Computed values

## rhombohedral ordered Zr$_{0.5}$Hf$_{0.5}$S$_{2}$ (No. 166)
MACE-MPA-0 (machine-learned potential) results
volume per atom: 18.3 Å³/atom

## orthorhombic ordered Hf$_{0.5}$Ti$_{0.5}$O$_{2}$ (No. 65)
r2SCAN0 results
calculated bandgap energy: 4.60 eV
experimental value: Hf0.5Ti0.5O2 (orthorhombic, Pbcn): optical gap 3.42 eV (nanostructure, nanocrystalline sputtered film, allowed indirect transition, optical transmission)

## TiPd (R-3m)
optB88-vdW results
E$_{f}$: -0.39 eV/atom

## orthorhombic titanium cobalt nickel silicide (Ti$_{3}$Co$_{2}$NiSi$_{3}$) (No. 38), +3% uniaxial strain along [100], other dimensions held
GGA-PBE results
density of states N(E) averaged over approximately E$_{F}$ ± 0.2 eV: 0.724 states/eV per atom